A-La2O3, V_{O}–Al_{La}, charge -1, spin 1/2, on the O site with 4 La at a mean 2.39 Å, about Cs symmetry, nucleus: La with 7 O at 2.36 to 2.83 Å, 3.79 Å from the atom with the most spin, mean of 2 alike; HSE06 (remark: hardly checked against measurements for such a metal; the orbital term is left out, and may be large; the isotropic part lacks core polarization); principal ¹³⁹La hyperfine value (smallest in size): -3.95 MHz; principal ¹³⁹La hyperfine value (middle in size): -7.82 MHz; principal ¹³⁹La hyperfine value (largest in size): -8.62 MHz